DFT results

LaGd3O4Br4 (Amm2) | r²SCAN+rVV10 | effective mass of electrons 8.00 m_0
YCoSi3 (Cmmm) | r2SCAN | volume 16.2 Å3/atom